Simulation summary

orthorhombic Ga3AsSb2 (space group Cmc2_1) by PBEsol → V/N 26.4 A^3/atom
tetragonal Li3PO4 (lithium phosphate) (space group I-42m) by PET-OMat-S (machine-learned potential) → lowest zone-center optical phonon frequency (negative if imaginary) 242.7 cm-1